Computed values

rearranged model of F-containing a-HfO₂ with HF adsorbed at an areal density of 6.7 nm⁻², 1.20 nm² cell by r²SCAN+rVV10 (remark: a rebuilt layer, which a real surface needn't reach; from a provisional projection; one patch of a glass that a learned potential made) -> ICOHP averaged over the bonds from added F to its Hf neighbours (2 bonded, one or more over 0.6 Å higher than the F) -3.53 eV, mean ICOBI per F–Hf bond for added F coordinated to 2 Hf and lying more than 0.6 Å below at least one of them 0.35